ordered ZnSe0.5Te0.5 in P3m1, #156, (11-20) surface plane, 6.2 Å film / HSE06@PBE / computed direct gap E_g,dir: 2.991 eV; vs measured: bulk ZnSe0.5Te0.5 (alloy, F-43m): band gap 2.12 eV